Task: estimate the PBEsol on HSE06 geometries result for substitutional Ba on the Hf site paired with substitutional Ta on the Hf site in m-hafnium dioxide (charge 0, spin 1/2, about C1 symmetry, nucleus: O with 3 Hf at 2.05 to 2.12 Å, 2.67 Å from the atom with the most spin) (remark: this charge is never the stable one).
Answer: isotropic ¹⁷O HFCC -4.73 MHz, axial component of the ¹⁷O hyperfine tensor, (A∥ − A_iso)/2 -5.37 MHz, ¹⁷O quadrupole coupling constant -0.46 MHz and site spin magnetisation (Voronoi-cell integration) 0.033 electrons